First-principles data

We ran PBEsol on HSE06 bands + spin-orbit coupling on Sc₂InAlN₄ (space group Cmmm) and found that its spherically averaged electron mobility μn (300 K) is 306.3 cm²/(V s), its electron mobility μn (avg. in strained plane, T = 300 K) is 234.7 cm²/(V s) and its electron mobility perpendicular to the strained plane at 300 K is 449.4 cm²/(V s).
When Zr₂ZnAl₃ (space group P6₃/mmc) is calculated with WC, the computed band gap is 0.00 eV.
We ran GFN1-xTB (tight binding) on V₄C₃ (space group Cmmm) and found that its bulk modulus B0 is 173 GPa.
We ran LDA on SrCaSn (space group F4̄3m) and found that its ΔEf is -0.65 eV per atom.